Sn4InTe5 (No. 71) | r²SCAN+rVV10 | real part of the dielectric function at 633 nm -24 | imaginary relative permittivity (2nk) at 633 nm 53
Cu3Au-type Ir3Ti | r2SCAN | C_abs/V of a small sphere in water (400–700 nm) 5.3 μm²/μm³ | C_abs/V of a small sphere in water (700–1350 nm) 4.5 μm²/μm³